Calculated properties

According to transition-state theory on rev-vdW-DF2//r²SCAN+rVV10, the reaction [C4H9S]* + Ti(NMe2)4 → NMe2* + [C4H9S]Ti(NMe2)3 (Ti(NMe2)4 = tetrakis(dimethylamido)titanium) at a full inhibitor layer of butanethiol (bound by BuSH + OH* → C4H9S* + H2O; 2.7 per nm²) on amorphous TiO2 with 4.1 OH/nm² (1.46 nm² slab cell, gas phase at 10 Pa) (remark: not checked against measurements; in the adsorbed product the ligand only bridges to the surface; no saddle was found; one patch of a glass that a learned potential made; the products lie above the transition state; with estimated vibrations) has a log10(r_net / s⁻¹) per site at 150 °C, competing reactions neglected of 1.1, a log10(r_net / s⁻¹) per site at 250 °C, competing reactions neglected of 1.6 and a log10(r_net / s⁻¹) per site at 350 °C, competing reactions neglected of 1.3.
According to CCSD(T)//ωB97X-D3(BJ), gaseous HfO2 (name: hafnium dioxide) has an adiabatic ionization energy (AIE) of 9.06 eV.
At the DD-RSH-CAM level, Ge-site La in tetragonal GeSi3 in P-4m2 (ordered phase of the alloy) (remark: this method missed its lab check) shows a maximum stable charge state of 1 e and a minimum stable charge q_min of -1 e.
According to RPBE//rev-vdW-DF2, the reaction 2/3 Ru3(CO)12(g) + 6 SiH2I2(g) → Ru2Si3(s) + 3 SiI4(g) + 8 CO(g) + 6 H2(g) (remark: this method missed its lab check, putting depositions too far uphill) has an electronic reaction energy ΔEr of 2.90 eV, a thermodynamic driving force as ΔG of reaction at 200 °C, each gas at 1 bar of -3.73 eV, a thermodynamic driving force as ΔG of reaction at 300 °C, each gas at 1 bar of -4.98 eV and a thermodynamic driving force as ΔG of reaction at 400 °C, each gas at 1 bar of -6.22 eV.
At the HSE06-D3(BJ)//r²SCAN+rVV10 level, the reaction HfI4* → Hf vacancy + HfI4(g) at a top Hf atom (originally bonded to 4 O and 3 Cl) on HfO2(-111) (monoclinic, chlorinated surface, 9.2 Cl/nm²) (in-plane supercell area: 1.31 nm2) (remark: not checked against measurements; includes the strain of a crowded layer; may include a rearrangement of the surface) shows a ΔE_des of the etch product of 2.11 eV.
At the r²SCAN-D4//ωB97X-D3(BJ) level, the gas-phase dissociation GaF3(OMe2) → GaF3 + Me2O (remark: not checked against measurements) shows a bond dissociation energy (BDE) at 0 K of 1.32 eV.
At the r²SCAN ΔSCF on r²SCAN+rVV10 geometries level, a Ta atom (in C8H24N4Ta; bonded to 4 N, and to 2 O of the surface) of reacted Ta(NMe2)5 (split into C8H24N4Ta (on Mo and O) and C2H6N (on Mo)) on p(2×1)-O/Mo(110) (0.5 ML, threefold hollow) (areal coverage of 0.89 per square nanometer) (remark: its lab check passed, but had no case like this; its calibration, in a metal, may not carry over; other products may be lower; less sure for a transition metal in a compound) shows a Ta 4f7/2 binding energy (referenced to the Fermi level, calibrated to one measured line) of 25.25 eV.
At the LAK on r²SCAN geometries level, an O atom (bonded to 1 In and 2 Ga at 1.81 to 2.20 Å) in low-density amorphous InGaZnO4 (5.24 g/cm³) (melt-quench model no. 4, without defects) (remark: such values missed their lab check; a learned potential made the glass) shows a nuclear quadrupole coupling constant C_Q of ¹⁷O of 4.82 MHz.
At the RPBE//rev-vdW-DF2 level, the reaction AlH3(N(CH3)3)* → AlH2(N(CH3)3)* + H* on Al-terminated RuAl(100) precovered with 2.5 acac per nm² (1.61 nm² cell, acac: acetylacetonate) shows a transition-state energy relative to the gas-phase reactant of 1.19 eV.
At the CCSD(T)//ωB97X-D3(BJ) level, gas-phase N2H4 activation by RhCl(CO)2 through oxidative addition to yield Rh(NH2)2Cl(CO)2 (remark: the same calculation in ωB97M-V missed its lab check on transition metals' reaction enthalpies) shows a ΔH_rxn at 298 K of -50.3 kJ/mol.
According to LAK on r²SCAN geometries, an In atom (bonded to 5 O at 2.05 to 2.48 Å) in a-In–Ga–Zn–O with cation ratio In:Ga:Zn = 1:2:1 (melt-quench model no. 1, without defects) (remark: such values missed their lab check, which had only other elements; a learned potential made the glass) has a quadrupole coupling constant C_Q of ¹¹⁵In of 206 MHz.
According to r²SCAN on r²SCAN+rVV10 geometries, a Cl atom (in Cl4Si2; bonded to Si; Cl-Si 2.05 Å) of reacted Si2Cl6 (split into Cl4Si2 (on O and Zr) and 2 × Cl (on Zr)) on bare monoclinic ZrO2(-111) (coverage 0.75 per nm²) (remark: other products may be lower) has an atoms-in-molecules (AIM) charge on Cl in the ground state of -0.74 e, a Bader charge of Cl with the core hole (hole charge included) of 0.01 e and an increase in the adsorbate's Bader electron population with the core hole (an overestimate of the charge transfer) of 0.16.
At the RPBE on rescaled r²SCAN geometries level, cubic CoAl in Pm-3m (remark: run without spin, though r2SCAN would give the crystal moments) shows a heat of formation of -0.58 eV atom⁻¹. In experiments on CoAl (Pm-3m), the formation enthalpy is -0.559 eV/atom.
According to r²SCAN+rVV10, single Co atom on freestanding pristine monolayer 1H-MoTe2 (at the lowest-energy site) has an out-of-plane distance from the centre plane of the sheet of 0.38 angstrom, an atoms-in-molecules (AIM) charge on Co of -0.07 e, a Hirshfeld atomic spin moment, Co of 0.85 Bohr magnetons, a total magnetic moment of 1 Bohr magnetons, a shortest Co-Mo distance of 2.34 angstrom and a shortest Co-Te distance of 2.54 angstrom.
According to HSE06 ΔSCF, an O atom (bonded to 2 Si at 1.61 to 1.65 Å with an angle of 138°; 2.4 Å from the defect's centre; 0.3 Å into the amorphous SiO2 from the interface) at an O vacancy with added H (charge 0; spin moment 1 μB; 1.1 Å into the Si from the interface) in a stack of SiO2 on (001) silicon (model 2) (remark: atoms' shifts narrowly missed their lab check; one small model of the interface; the mean of any spin-split line; the passivant doesn't stay bonded at the defect) has an O 1s CLS vs. mean BE inside defect-free a-SiO2 of -0.93 eV.
According to B3LYP-D4/C-PCM, acid hydrolysis of the Si–Ge bond in the SiGe cluster model SiH2(GeH3)-GeH3 by aqueous H3O⁺ (reactants plus 3 explicit H2O, etchant conc. 1 M, direct non-adduct route) (remark: this method missed its lab check; probably too high, as the hydronium must stay beside the bond; ωB97M-V's barriers for Ge and SiGe are far above those from measured etch rates) has a free energy difference at 25 °C between the two points that fix the ωB97M-V barrier (upper minus lower) of 178.8 kJ/mol.
According to LAK + Boltzmann transport with a constant relaxation time, MgCu4In in F-43m (r2SCAN structure) (remark: the same calculation in r2SCAN missed its lab check on Hall coefficients for a constant mean free path; the mean Hall coefficient's sign depends on the scattering that is assumed) has an ordinary RH (295 K, B → 0) of -0.307 ×10⁻¹⁰ m³/C.
At the r²SCAN+rVV10//rev-vdW-DF2 level, the reaction CH3C(CH)(CH3)NH2* → CH3C(C)(CH3)NH2* + H* on Ru(0001) (remark: the same calculation in rev-vdW-DF2 missed its lab check) shows an Ea from the adsorbed reactant of 0.22 eV.
According to harmonic transition-state theory on r²SCAN+rVV10//rev-vdW-DF2, *SiClF3 → *SiClF2 + *F on t-WSi2(112) (tetragonal phase, Si-terminated) (remark: the same calculation in rev-vdW-DF2 missed its lab check on barriers) has a log10 of the forward rate constant in s⁻¹ at 200 °C of 2.9, a log10 of the forward rate constant in s⁻¹ at 300 °C of 4.5, a log10 of the forward rate constant in s⁻¹ at 400 °C of 5.5, a log10 of the reverse rate constant in s⁻¹ at 300 °C, per site at unit coverages of -5.7 and a common logarithm of the reaction probability per molecule striking the surface from the gas at 300 °C of -8.8.
According to PBEsol + Landauer transport, the Σ3 (110) twist grain boundary in rock-salt TiN (remark: the same calculation in r2SCAN missed its lab check on pure metals' clean boundaries) has a Sharvin-corrected specific resistance of 2.77 fΩ m², a mean reflection coefficient for electrons of 77.7 % and an area-normalised Landauer conductance, G/A of 0.2806 ×10¹⁵ S/m².
At the DFT-r2SCAN level, the H-H pair (H_i–H_i) in alpha-Ge (at the measured lattice, charge 0, Cs symmetry, local vibrational mode: the highest of 4, mainly a stretch of H-H) (remark: the cell may be too small) shows a harmonic vibrational frequency of 4049 cm⁻¹, an ω_harm (64-site cell, 1 k-point) of 4033 cm⁻¹ and a wavenumber ν̃ in the harmonic approximation for ²H on both H sites of the defect of 2864 cm⁻¹.
According to HSE06 ΔSCF on r²SCAN+rVV10 geometries, an Al atom (in C3H9AlNO; bonded to O and N, and to 2 O of the surface) of the adsorbed product of the step O-AlMe(OiPr)* + NH3 → O-Al(NH2)(OiPr)* + CH4 (earlier: AlMe2(OiPr) monomer binds at O-H and loses Me as CH4) on α-cristobalite SiO2(101) with 4.9 single silanols per nm² (coverage 0.61 per nm²) (remark: not checked against measurements; the product may have lower forms) has an EB(Al 2p3/2) − EB(Al 2p3/2 of gaseous AlMe2(OiPr), site bonded to O and 2 C) of 0.50 eV.
At the r²SCAN+rVV10 level, the 6-cation-layer rutile (P42/mnm) SnO2(101) slab in vacuum (1 NH3 adsorbed on each surface per 27 Å² cell) (remark: not checked against measurements) shows a layer-averaged cation Bader charge (cation layer 1 from the surface, mean of top and bottom) of 2.49 e, a layer-averaged cation Bader charge (cation layer 2 from the surface, mean of top and bottom) of 2.60 e and a layer-averaged cation Bader charge (cation layer 3 from the surface, mean of top and bottom) of 2.60 e.
At the r²SCAN+rVV10//rev-vdW-DF2 level, HCl on Al-terminated θ-CuAl2(001) with 13.7 preadsorbed O atoms per nm² (periodic surface cell of 1.46 square nanometres) (remark: the same calculation in rev-vdW-DF2 missed its lab check on clean surfaces; the surface itself rearranges; the layer rearranges into a lower form than its reference; an adsorbed state may be short-lived; the layer has a lower arrangement that the search missed; may include a further rebuilding of the surface) shows an adsorption energy E_ads (negative = bound) of -0.02 eV.